Calculated properties

Task: estimate the r2SCAN on r2SCAN+rVV10 geometries result for a C atom (bonded to 3 H and N; one of 8 alike) of intact adsorbed Hf(NMe2)4 on bare, unpassivated NiSi(010) (space group No. 62, Pnma setting, b shortest) (coverage 0.44 per nm²) (remark: the thin slab distorts; the surface is metastable, as it has a lower form; partly dissociated, with a bond stretched by over 18%).
Answer: ground-state Bader charge of C 0.35 e and range of initial-state C 1s core-level shifts among like atoms (max − min) 0.53 eV

Q: What does LAK ΔSCF on r2SCAN geometries give for the nearest metal to an H on metal at interstitial H (charge -1) in a-InGaO (In:Ga = 1:5) (remark: not checked against measurements; a learned potential made the glass; some sites include a lasting rearrangement of the glass; most sites probably have a lower form)?
A: The Ga 2p ΔBE spread (1σ over the 29 selected sites that are Ga) is 0.24 eV.

Q: What does r2SCAN on r2SCAN+rVV10 geometries give for a surface F atom (bonded to Al; 0.2 Å below the adsorbate-free surface's top heavy atom; one of 3 alike) beside intact adsorbed H2O on AlN(0001) slab with three F adatoms per four first-layer Al atoms (coverage 1.00 per nm²) (remark: the slab has an unscreened polarization field; a bond of the surface opens)?
A: The ground-state Bader charge of F is -0.87 e, the Bader charge on F in the core-hole state, including the charge of the hole is -0.01 e and the range of initial-state F 1s core-level shifts among like atoms (max − min) is 0.23 eV.

Q: What does G0W0@ωB97X-D3(BJ)//ωB97X-D3(BJ) give for gaseous Si2H5(NiPr2) (name: (diisopropylamino)disilane)?
A: The binding energy of occupied level 13 counted down from the HOMO, degenerate levels counted once is 14.8 eV, the binding energy of occupied level 14 counted down from the HOMO, degenerate levels counted once is 15.0 eV, the binding energy of occupied level 15 counted down from the HOMO, degenerate levels counted once is 15.6 eV, the binding energy of occupied level 16 counted down from the HOMO, degenerate levels counted once is 16.2 eV, the binding energy of occupied level 17 counted down from the HOMO, degenerate levels counted once is 16.9 eV and the binding energy of occupied level 18 counted down from the HOMO, degenerate levels counted once is 17.9 eV.

Task: estimate the LDA result for polar orthorhombic (Pca21) Hf0.5Zr0.5O2 with Sc on 12.5% of the cation sites and compensating vacancies on 3.12% of the O sites ((111) film at 0% biaxial strain, one quasi-random Hf14Zr14Sc4O62 cell, uniform polarization reversal through the tetragonal structure) (remark: the same calculation in r2SCAN+rVV10 missed its lab check; real films switch at far lower fields).
Answer: homogeneous-switching coercive field from the path's steepest slope, forward 6.6 MV/cm and intrinsic switching field from the maximum slope of the energy path, backward 5.0 MV/cm

Q: What does r2SCAN with half a core hole give for an O atom (neighbours Zn at 1.97 Å (which has 4 O), Zn at 2.10 Å (5 O), In at 2.10 Å (6 O), In at 2.15 Å (5 O)) in amorphous mixed oxide of indium, gallium and zinc in the atomic proportions 5:1:3 (defect-free, quenched sample 6, 1 eV broadening, energy scale calibrated to ZnO's measured peak) (remark: such values missed their lab check; a learned potential made the glass)?
A: The O K-edge absorption onset at a cross section of 0.25 Mb is 531.51 eV, the center of gravity of the O K-edge absorption from 528 to 548 eV is 538.86 eV, the location of the 1st of 3 maxima in the O K-edge absorption cross-section is 534.2 eV, the E$_{peak}$ (O K-edge XAS, 2nd of 3 peaks) is 537.3 eV and the energy of the 3rd of 3 peaks in the O K-edge XAS spectrum is 541.4 eV.

Q: What does LAK on r2SCAN geometries give for a Ga atom (bonded to 4 O; 3.33 Å from the defect) at interstitial H (charge -1; as a hydroxyl; nearest metals Zn at 2.3 Å, Zn at 2.4 Å, Zn at 2.5 Å, Ga at 2.5 Å and Zn at 2.7 Å) in a-GaZnO (Ga:Zn = 1:5) (remark: such values missed their lab check; a learned potential made the glass; metals trap two of the electrons, and in HSE06 such forms are almost never as stable as charge +1; includes a lasting rearrangement of the glass)?
A: The C_Q(⁷¹Ga) is -16.5 MHz.

Task: estimate the HSE06 result for substitutional H at the O site in an amorphous Al$_2$O$_3$ stack between TiN(001) electrodes with 5.2 extra O/nm² (8.8 Å from the electrode's outer plane at interface 1, in the amorphous Al2O3, at a site bonded to 3 Al, 8.6×10¹³ per cm²) (remark: one site in one model; includes another atom's leaving its site; includes a wider rearrangement of the stack; a lone defect's would differ; not checked against measurements).
Answer: defect formation energy at the electrode Fermi level, referenced to H$_2$ and O$_2$ molecules 3.84 eV